Calculations on Sc<sub>3</sub>Ti<sub>2</sub>N<sub>5</sub> (I4/mmm, no. 139) (anion: N) with DFT-r2SCAN yield a hydrolysis energy (forming NH<sub>3</sub>) of -1.50 eV per H₂O.